With r2SCAN+rVV10, we obtain for one In atom on free-standing pristine monolayer 1T-HfS2 (where it lands, in a periodic sheet of 48 atoms) (remark: the spin state depends on the k-mesh) a highest occupied level relative to vacuum on the atom side of -4.69 eV and a LUMO level, with the atom-side vacuum level as zero of -4.62 eV.
Calculations on Ru adatom on a free-standing h-BN monolayer with a 21.8° 5-7 grain boundary with N-N bonds (adsorbed from above, 96-atom sheet supercell) with HSE06+rVV10 on r2SCAN+rVV10 geometries (remark: the cell has a second, opposite boundary) yield a highest occupied level relative to vacuum on the atom side of -4.77 eV and a LUMO level, with the atom-side vacuum level as zero of -2.56 eV.
Calculations on one hafnium atom on an unsupported, defect-free monolayer of 1T-ZrS2 (adatom at its adsorption site, supercell with 48 sheet atoms) with HSE06+rVV10 on r2SCAN+rVV10 geometries yield a highest occupied level relative to vacuum on the atom side of -5.22 eV and a LUMO level, with the atom-side vacuum level as zero of -4.56 eV.
With r2SCAN+rVV10, we obtain for one Na atom on a free-standing octahedral (1T) ZrS2 monolayer missing one S atom from its upper face (adsorbed from above, 47-atom sheet supercell) a highest occupied level relative to vacuum on the atom side of -4.50 eV and a LUMO level, with the atom-side vacuum level as zero of -4.41 eV.
With HSE06+rVV10 on r2SCAN+rVV10 geometries, we obtain for single Ni adatom on a free-standing pristine 1H-WSe2 monolayer (adatom at its adsorption site, supercell with 81 sheet atoms) a highest occupied level relative to vacuum on the atom side of -5.48 eV and a LUMO level, with the atom-side vacuum level as zero of -3.42 eV.
Calculations on one In atom on free-standing monolayer 1T-PtSe2 with one Se vacancy in the upper face (where it lands from above, in a periodic sheet of 47 atoms) with r2SCAN+rVV10 yield a highest occupied level relative to vacuum on the atom side of -5.25 eV and a LUMO level, with the atom-side vacuum level as zero of -4.77 eV.
With HSE06+rVV10 on r2SCAN+rVV10 geometries, we obtain for one Al atom on free-standing intact monolayer h-BN under 6% biaxial tension (adatom at its adsorption site, supercell with 72 sheet atoms) a highest occupied level relative to vacuum on the atom side of -3.84 eV and a LUMO level, with the atom-side vacuum level as zero of -2.37 eV.
With HSE06+rVV10 on r2SCAN+rVV10 geometries, we obtain for Re adatom on free-standing 1L 1H-MoS2 with one top-face S atom exchanged for O (adsorbed from above, 81-atom sheet supercell) a highest occupied level relative to vacuum on the atom side of -5.59 eV and a LUMO level, with the atom-side vacuum level as zero of -4.42 eV.
With r2SCAN+rVV10, we obtain for Na adatom on free-standing 1L 1H-WS2 with one top-face S atom exchanged for O (adsorbed from above, 81-atom sheet supercell) (remark: the spin state depends on the k-mesh) a highest occupied level relative to vacuum on the atom side of -3.47 eV and a LUMO level, with the atom-side vacuum level as zero of -3.40 eV.
With r2SCAN+rVV10, we obtain for one sodium atom on an unsupported, defect-free monolayer of 1T-SnS2 (adatom at its adsorption site, supercell with 48 sheet atoms) (remark: the spin state depends on the k-mesh) a highest occupied level relative to vacuum on the atom side of -4.46 eV and a LUMO level, with the atom-side vacuum level as zero of -4.36 eV.
With HSE06+rVV10 on r2SCAN+rVV10 geometries, we obtain for single Mo adatom on a free-standing h-BN monolayer containing a single N vacancy (adsorbed from above, 71-atom sheet supercell) a highest occupied level relative to vacuum on the atom side of -4.77 eV and a LUMO level, with the atom-side vacuum level as zero of -2.49 eV.
Calculations on free-standing monolayer 1H-WSe2 with two neighbouring empty Se columns (77 atoms per periodic cell of the layer) with r2SCAN+rVV10 yield a highest occupied eigenvalue aligned to the vacuum level of -5.37 eV and a vacuum-referenced LUMO energy of -4.51 eV.
With r2SCAN+rVV10, we obtain for single Ag adatom on a free-standing h-BN monolayer containing a single B vacancy (adatom at its adsorption site, supercell with 71 sheet atoms) a highest occupied level relative to vacuum on the atom side of -5.59 eV and a LUMO level, with the atom-side vacuum level as zero of -4.00 eV.
With HSE06+rVV10 on r2SCAN+rVV10 geometries, we obtain for one Bi atom on free-standing monolayer 1T-PtS2 with two S vacancies, one in each face and as close as they can be (where it lands, in a periodic sheet of 46 atoms) a highest occupied level relative to vacuum on the atom side of -6.16 eV and a LUMO level, with the atom-side vacuum level as zero of -5.44 eV.
With HSE06+rVV10 on r2SCAN+rVV10 geometries, we obtain for lone calcium adatom on suspended monolayer 1H-MoS2 with a molybdenum monovacancy (adatom at its adsorption site, supercell with 80 sheet atoms) a highest occupied level relative to vacuum on the atom side of -5.09 eV and a LUMO level, with the atom-side vacuum level as zero of -4.25 eV.
With HSE06+rVV10 on r2SCAN+rVV10 geometries, we obtain for one In atom on free-standing monolayer 1H-MoS2 with one Mo vacancy (where it lands, in a periodic sheet of 80 atoms) a highest occupied level relative to vacuum on the atom side of -5.78 eV and a LUMO level, with the atom-side vacuum level as zero of -5.05 eV.
With r2SCAN+rVV10, we obtain for isolated Na atom on substrate-free 1H-MoTe2 single layer with a through-thickness Te divacancy, one Te atom missing from each face at the same lateral site (adatom at its adsorption site, supercell with 61 sheet atoms) a highest occupied level relative to vacuum on the atom side of -4.32 eV and a LUMO level, with the atom-side vacuum level as zero of -3.71 eV.
Calculations on one V atom adsorbed on free-standing monolayer h-BN perforated by a six-atom (one-ring) hole (adatom at its adsorption site, supercell with 66 sheet atoms) with r2SCAN+rVV10 yield a highest occupied level relative to vacuum on the atom side of -5.15 eV and a LUMO level, with the atom-side vacuum level as zero of -3.85 eV.
Calculations on one Ir atom on substrate-free monolayer 1H-MoSe2 with a Mo-centred vacancy complex that includes all six Se neighbours, three from each face (adatom at its adsorption site, supercell with 74 sheet atoms) with HSE06+rVV10 on r2SCAN+rVV10 geometries yield a highest occupied level relative to vacuum on the atom side of -5.68 eV and a LUMO level, with the atom-side vacuum level as zero of -4.90 eV.
With HSE06+rVV10 on r2SCAN+rVV10 geometries, we obtain for one nickel atom on a free-standing, defect-free hexagonal BN monolayer (adatom at its adsorption site, supercell with 72 sheet atoms) a highest occupied level relative to vacuum on the atom side of -4.41 eV and a LUMO level, with the atom-side vacuum level as zero of -2.23 eV.
Calculations on one Ru atom on free-standing monolayer 1H-WSe2 with two neighbouring Se vacancies in the upper face (where it lands from above, in a periodic sheet of 79 atoms) with r2SCAN+rVV10 yield a highest occupied level relative to vacuum on the atom side of -4.89 eV and a LUMO level, with the atom-side vacuum level as zero of -4.13 eV.
With r2SCAN+rVV10, we obtain for Ti (single atom) / free-standing pristine hexagonal SiO2 bilayer (adatom at its adsorption site, supercell with 84 sheet atoms) a highest occupied level relative to vacuum on the atom side of -2.77 eV and a LUMO level, with the atom-side vacuum level as zero of -2.63 eV.
With HSE06+rVV10 on r2SCAN+rVV10 geometries, we obtain for one zirconium atom on an unsupported, defect-free monolayer of 1T-PtSe2 (adatom at its adsorption site, supercell with 48 sheet atoms) (remark: the spin state depends on the k-mesh) a highest occupied level relative to vacuum on the atom side of -4.16 eV and a LUMO level, with the atom-side vacuum level as zero of -3.70 eV.
With r2SCAN+rVV10, we obtain for one Cu atom on free-standing monolayer h-BN with a Stone-Wales defect (where it lands from above, in a periodic sheet of 72 atoms) (remark: the atom heals the defect) a highest occupied level relative to vacuum on the atom side of -4.23 eV and a LUMO level, with the atom-side vacuum level as zero of -3.03 eV.
With r2SCAN+rVV10, we obtain for Na adatom on free-standing 1L 1H-MoSe2 with one top-face Se atom exchanged for O (adsorbed from above, 81-atom sheet supercell) (remark: the spin state depends on the k-mesh) a highest occupied level relative to vacuum on the atom side of -3.69 eV and a LUMO level, with the atom-side vacuum level as zero of -3.59 eV.
Calculations on Y adatom on free-standing 1L 1H-WS2 with a V_W + 3V_S defect complex of adjacent sites, cut from the upper face (adsorbed from above, 77-atom sheet supercell) with HSE06+rVV10 on r2SCAN+rVV10 geometries yield a highest occupied level relative to vacuum on the atom side of -5.60 eV and a LUMO level, with the atom-side vacuum level as zero of -4.93 eV.
With HSE06+rVV10 on r2SCAN+rVV10 geometries, we obtain for one Co atom on free-standing monolayer h-BN with a four-atom hole (one B and its three neighbours) (where it lands, in a periodic sheet of 68 atoms) a highest occupied level relative to vacuum on the atom side of -4.37 eV and a LUMO level, with the atom-side vacuum level as zero of -1.94 eV.
Calculations on one Sb atom on free-standing monolayer h-BN with a four-atom hole (one N and its three neighbours) whose 6 rim atoms are replaced by O (where it lands, in a periodic sheet of 68 atoms) with r2SCAN+rVV10 yield a highest occupied level relative to vacuum on the atom side of -5.06 eV and a LUMO level, with the atom-side vacuum level as zero of -2.60 eV.
With HSE06+rVV10 on r2SCAN+rVV10 geometries, we obtain for lone iridium atom on a free-standing one-layer InSe membrane with one missing Se atom in the top face (adsorbed from above, 63-atom sheet supercell) a highest occupied level relative to vacuum on the atom side of -6.44 eV and a LUMO level, with the atom-side vacuum level as zero of -4.79 eV.
With HSE06+rVV10 on r2SCAN+rVV10 geometries, we obtain for one Sn atom on a free-standing octahedral (1T) HfS2 monolayer missing one S atom from its upper face (adsorbed from above, 47-atom sheet supercell) (remark: the spin state depends on the k-mesh) a highest occupied level relative to vacuum on the atom side of -4.99 eV and a LUMO level, with the atom-side vacuum level as zero of -4.70 eV.
With HSE06+rVV10 on r2SCAN+rVV10 geometries, we obtain for lone gold atom on a free-standing one-layer 1H-MoS2 membrane with a top-side S vacancy dimer (adsorbed from above, 79-atom sheet supercell) a highest occupied level relative to vacuum on the atom side of -5.52 eV and a LUMO level, with the atom-side vacuum level as zero of -4.66 eV.
Calculations on isolated Li atom on substrate-free 1T-PtSe2 single layer with a cross-layer Se vacancy pair on nearest-neighbour top and bottom sites (adatom at its adsorption site, supercell with 46 sheet atoms) with HSE06+rVV10 on r2SCAN+rVV10 geometries yield a highest occupied level relative to vacuum on the atom side of -5.32 eV and a LUMO level, with the atom-side vacuum level as zero of -4.31 eV.